Q: What does r2SCAN+rVV10 give for the reaction [C6H15O3Si]* + Ru(EtCp)2 → EtCp* + [C6H15O3Si]Ru(EtCp)* (Ru(EtCp)2 = bis(ethylcyclopentadienyl)ruthenium) at a full inhibitor layer of trimethoxy(propyl)silane (bound by Si(nPr)(OMe)3 → SiC6H15O3* + ½ H2; 1.9 per nm²) on pristine Ru(0001) (slab cell with a surface area of 1.57 nm²) (remark: not checked against measurements)?
A: The energy change of reaction from isolated reactants to adsorbed products is 2.03 eV.

Task: estimate the rev-vdW-DF2 result for the step in which adsorbed MoH₂ and adsorbed H react to give adsorbed MoH and adsorbed H₂ on Mo(321) (remark: this method puts whole depositions too far uphill).
Answer: reaction energy relative to isolated adsorbed species, without coadsorbate interactions 0.97 eV